- monoclinic magnesium mercury zinc selenide Mg$_{2}$HgZn$_{2}$Se$_{5}$ (Cm): HSE06 hybrid DFT computed widest gap in the density of states around E$_{F}$ 1.494 eV, computed ε(lowest unoccupied) − ε(highest occupied) 1.494 eV
- FrRb2Br3 (P-3m1), (10-10) surface, 17.1 Å film: HSE06 hybrid DFT computed lowest direct band-gap energy E$_{dir}$ 3.929 eV
- 2H-WTe$_{2}$ (P6$_{3}$/mmc), Ti substitutional on W ($\mathrm{Ti_{W}}$), with 5.56% titanium: DFT (PBEsol) (remark: doubtful: the moment doesn't fit the electron count, so bands are partly filled on this k-mesh) M$_{tot}$ per cell 0.509 μ_B, maximum site-projected spin moment 0.161 μ_B
- gamma-AlTi, Ge substitutional on Al ($\mathrm{Ge_{Al}}$), substitution level 1/16: PBEsol+DMFT long-time d-shell moment in the paramagnet (maximum over sites) 0.283 μ_B, largest unscreened (instantaneous) d-shell local moment 1.659 μ_B
- triclinic Cd$_{3}$Pb$_{4}$S$_{5}$Te$_{2}$ (P1), neutral antisite Te on the Pb sublattice ($\mathrm{Te_{Pb}}$) (site 2 of 4), simulation box of 28 atoms: DD-PBE0 computed widest gap in the density of states around E$_{F}$ 0.763 eV, computed ε(lowest unoccupied) − ε(highest occupied) 0.763 eV
- monoclinic zirconium tin selenide ZrSnSe$_{4}$ (P2/c): vdW-DF2 formation energy -0.77 eV atom⁻¹
- Co2PtNi (P4/mmm), neutral Co vacancy, 32-atom cell: r2SCAN meta-GGA average outward breathing displacement of the defect's nearest neighbours -0.002 Å, maximum host-atom displacement 0.044 Å
- Ti2InN (R3m), (11-20) surface, 6.1 Å film: PET-MAD-S 1.6 (machine-learned potential) surface energy σ 1.99 J/m²
- cubic tantalum antimonide TaSb (P2$_{1}$3): HISS computed bandgap 0.00 eV
- Ge6TeSe5 (Cm), neutral He interstitial, 36-atom cell, from the pure elements: DFT (PBEsol) formation energy 1.15 eV
- RhCu8 (I4/mmm): MACE-MPA-0 (machine-learned potential) mean atomic volume 12.3 A^3/atom
- tetragonal Sc-Pd-Zn compound Sc$_{3}$Pd$_{2}$Zn (P4/mmm): r2SCAN+SOC computed bandgap 0.00 eV
- cubic barium strontium germanide BaSrGe (F-43m): TPSSh computed bandgap 0.50 eV
- triclinic hafnium tantalum selenide Hf$_{4}$TaSe$_{10}$ (P-1), La substitutional on Hf ($\mathrm{La_{Hf}}$) (site 1 of 2), substitution level 1/8: vdW-DF-cx (remark: doubtful: it includes the strain energy of another functional's geometry) substitutional energy -0.01 eV
- orthorhombic SeS (P2$_{1}$2$_{1}$2$_{1}$), Sb substitutional on Se ($\mathrm{Sb_{Se}}$) (site 2 of 2), substitution level 1/16: rVV10 M$_{tot}$ per cell 1 μ_B, maximum site-projected spin moment 0.227 μ_B
- tetragonal titanium niobium arsenide TiNb$_{2}$As (I-4): optB88-vdW (remark: doubtful: it includes the strain energy of another functional's geometry) formation energy -0.46 eV atom⁻¹
- tetragonal Ni-Ag-Cu-In compound Ni$_{2}$AgCuIn$_{8}$(110) surface (P422), slab thickness = 13.9 Å: r2SCAN meta-GGA surface energy σ 0.62 J/m²
- orthorhombic ordered Sn$_{0.5}$Si$_{0.125}$Ge$_{0.375}$ (Pmm2), neutral Ge vacancy ($\mathrm{V_{Ge}}$) (next to 2 Ge and 2 Sn), 32-site supercell, all Δμ = 0 relative to the elemental phases: DFT (PBEsol) formation energy 0.66 eV
- monoclinic Co-Pt-Ni compound Co$_{3}$Pt$_{4}$Ni$_{2}$(001) surface (C2/m), slab thickness = 15.0 Å: r2SCAN meta-GGA magnetic moment 1.06 μB/atom
- tetragonal Zr-W-Ag compound ZrWAg (P4/nmm): PET-OMat-S (machine-learned potential) mean atomic volume 19.0 A^3/atom
- chalcopyrite CdGeAs$_{2}$, Sn substitutional on Cd ($\mathrm{Sn_{Cd}}$), substitution level 1/8: r2SCAN meta-GGA a 6.028 Å, c-axis length 11.35 Å, average distance from the dopant site to its 4 nearest neighbors 2.700 Å, volume change per atom 1.886 %
- tetragonal Pd-Pt-Cu compound PdPtCu$_{2}$ (P4/mmm): RPA@r2SCAN (remark: doubtful: the cell and its end members may not have kept one structure) energy relative to the composition-weighted average of PdCu and PtCu in their Pm-3m forms -29.93 meV atom⁻¹
- CoNi3Cu2 (P3m1), (11-20) surface, 7.4 Å film: r2SCAN meta-GGA magnetic moment 0.67 μB/atom
- orthorhombic yttrium gold silicide Y$_{3}$Au$_{4}$Si$_{4}$ (Immm): DFT-LDA DOS near E$_{F}$ (about ±0.4 eV) 0.380 states/eV per atom
- orthorhombic MoCS (Cmc2$_{1}$), Cl substitutional on S ($\mathrm{Cl_{S}}$), substitution level 1/12: DFT (PBEsol) DOS near E$_{F}$ (about ±0.4 eV) 0.239 states/eV per atom
- monoclinic lithium thallium bromide Li$_{3}$Tl$_{2}$Br$_{5}$(010) surface (C2/m), slab thickness = 8.3 Å: r2SCAN meta-GGA ionization potential 6.51 eV
- trigonal yttrium scandium indium nitride YSc$_{3}$In$_{2}$N$_{6}$ (P3m1), P substitutional on N ($\mathrm{P_{N}}$) (site 1 of 6), substitution level 1/24: SevenNet-0 (machine-learned potential) substitutional energy 2.27 eV
- tetragonal La-Sc-Al compound LaScAl$_{2}$ (P4/mmm): AM05 formation energy -0.39 eV atom⁻¹
- orthorhombic Ta-Al compound Ta$_{3}$Al(001) surface (Cmcm), slab thickness = 7.0 Å: optB88-vdW DOS near E$_{F}$ (about ±0.2 eV) 1.006 states/eV per atom
- SrZn3 (Pmmn), (100) surface, 10.7 Å film: HISS DOS near E$_{F}$ (about ±0.2 eV) 0.406 states/eV per atom
- tetragonal ordered LaP$_{0.5}$As$_{0.5}$(110) surface (P4/mmm), slab thickness = 6.0 Å: r2SCAN meta-GGA ionization potential 3.74 eV
- tetragonal Ti-Nb-V compound TiNbV(110) surface (P4/nmm), slab thickness = 4.5 Å: r2SCAN+rVV10 DOS near E$_{F}$ (about ±0.2 eV) 1.529 states/eV per atom